Calculated properties

amorphous oxide of In and Zn in the atomic ratio 1:3, Zn atom (with a share of the trapped electrons; neighbours O at 2.00, 2.09 and 2.14 Å; nearest metal Zn at 2.47 Å; 1.85 Å from the defect) at an O vacancy holding one H (charge -1; as H on metal; the missing O was bonded to 1 In and 3 Zn; nearest metals Zn at 1.5 Å, Zn at 1.9 Å, In at 2.2 Å, Zn at 2.7 Å and Zn at 2.9 Å) by HSE06 on r²SCAN geometries (remark: such values missed their lab check; a learned potential made the glass; it may ionize in a larger cell; metals trap two of the electrons, and in HSE06 such forms are almost never as stable as charge +1) -> quadrupole coupling C_Q of ⁶⁷Zn 42.8 MHz, field-gradient asymmetry η 0.21
amorphous oxide of In and Zn in the atomic ratio 1:2, Zn atom (bonded to 4 O; 3.93 Å from the defect) at an O vacancy (charge 0; the missing O was bonded to 2 In and 2 Zn; nearest metals In at 1.7 Å, Zn at 2.1 Å, Zn at 2.4 Å, In at 2.6 Å and Zn at 3.2 Å) by DFT-r2SCAN (remark: such values missed their lab check; a learned potential made the glass; it may ionize in a larger cell) -> quadrupole coupling C_Q of ⁶⁷Zn 22.4 MHz, field-gradient asymmetry η 0.26
amorphous InGaZnO4 of low density (5.53 g/cm³), Zn atom (neighbours O at 1.87, 1.94, 2.09 and 2.10 Å; nearest metal Zn at 2.85 Å; 2.52 Å from the defect) at interstitial H (charge +1; as a hydroxyl; nearest metals Ga at 2.3 Å, Zn at 2.4 Å, Zn at 2.5 Å, Zn at 2.5 Å and Ga at 2.9 Å) by LAK on r²SCAN geometries (remark: such values missed their lab check; a learned potential made the glass) -> quadrupole coupling C_Q of ⁶⁷Zn -35.8 MHz, field-gradient asymmetry η 0.41
amorphous In-Ga-Zn oxide (In:Ga:Zn = 3:2:1), Zn atom (bonded to 4 O; 3.92 Å from the defect) at interstitial H (charge -1; as a hydroxyl; nearest metals Ga at 2.5 Å, In at 2.6 Å, Zn at 2.6 Å, Zn at 3.0 Å and In at 3.1 Å) by DFT-r2SCAN (remark: such values missed their lab check; a learned potential made the glass; it may ionize in a larger cell; metals trap two of the electrons, and in HSE06 such forms are almost never as stable as charge +1; includes a lasting rearrangement of the glass) -> quadrupole coupling C_Q of ⁶⁷Zn -21.7 MHz, field-gradient asymmetry η 0.37